DFT results

* the gas-phase oxidative addition Rh(CH2CHCH2)(CO)2 + Cl2 → Rh(CH2CHCH2)Cl2(CO)2: ωB97X-D3(BJ) Hirshfeld charge on the Rh in the product 0.38 e
* vapor-phase reaction of the amidinate Rh(Me-amd)(CO) with PH3 yielding RhH(Me-amd)(PH2)(CO), Me-amd: N,N'-dimethylacetamidinate: ωB97X-D3(BJ) (remark: the bond is only partly broken in the product) Hirshfeld charge on the Rh in the product 0.23 e